Computed values

With rVV10, we obtain for Mn2 S6 Ta1 (#12) a bulk elastic modulus of 43 GPa. With DFT-PBEsol, we obtain for Ag2 Ba1 Zn2 (#139) a bulk elastic modulus of 55 GPa. With PET-OMat-S (machine-learned potential), we obtain for Ni2 Ti3 (#123) a bulk elastic modulus of 138 GPa. Calculations on Ba2 Co1 La2 O12 Te2 (#148) with DFT-r2SCAN yield a bulk elastic modulus of 108 GPa. Calculations on Au2AgZn (R-3m) with DFT-PBEsol yield a bulk elastic modulus of 141 GPa. Calculations on In3Ga3PSb5 (Cm) with DFT-PBEsol yield a bulk elastic modulus of 50 GPa. With DFT-PBEsol, we obtain for Al1 As2 Ga5 P4 (#6) a bulk elastic modulus of 80 GPa. Calculations on Au1 Hf3 Sb2 Zr3 (#189) with PET-OMat-S (machine-learned potential) yield a bulk elastic modulus of 115 GPa. Calculations on Rh1 Ta4 Zr4 (#139) with PET-OMat-S (machine-learned potential) yield a bulk elastic modulus of 134 GPa. Calculations on Hf3TiIn (Cmcm) with DFT-PBEsol yield a bulk elastic modulus of 112 GPa. Calculations on Ag1 Cu1 Y1 (#107) with PET-OMAD-S (machine-learned potential) yield a bulk elastic modulus of 86 GPa. Calculations on Cr2 Mn3 V4 (#164) with PET-OMat-S (machine-learned potential) yield a bulk elastic modulus of 212 GPa.